First-principles data

initially bare Si0.5Ge0.5(100), with buckled dimers (p(2×2)), after adsorbing 16.3 F per nm², lateral cell area of 1.23 nm²
functional: r²SCAN+rVV10
remark: a rebuilt layer, which a real surface needn't reach; from a provisional projection; one random arrangement of the alloy
F-Si ICOHP (avg.), added F attached to 1 Si: -8.68 eV
mean ICOBI per F–Si bond, added F with 1 Si neighbours: 0.69

partially F-substituted Si(100)-(2×1):Cl (one Cl per dimer atom, 5.1 Cl nm⁻² exchanged for F), lateral cell area of 1.18 nm²
functional: r²SCAN+rVV10
remark: from a provisional projection
F-Si ICOHP (avg.), added F attached to 1 Si: -8.15 eV
mean ICOBI per F–Si bond, added F with 1 Si neighbours: 0.67

β-Si3N4(0001) with 6.0 F and 6.0 NH per nm², after replacing 0.7 N per nm² by 3 F each, 1.50 nm² cell
functional: r²SCAN+rVV10
remark: a rebuilt layer, which a real surface needn't reach; from a provisional projection
F-Si ICOHP (avg.), added F attached to 1 Si: -9.09 eV
mean ICOBI per F–Si bond, added F with 1 Si neighbours: 0.68

α-cristobalite SiO2(101) with 4.9 F per nm², after adsorbing 2.5 HF per nm², 1.63 nm² cell
functional: r²SCAN+rVV10
remark: a rebuilt layer, which a real surface needn't reach; from a provisional projection
F-Si ICOHP (avg.), added F attached to 1 Si: -9.20 eV
mean ICOBI per F–Si bond, added F with 1 Si neighbours: 0.69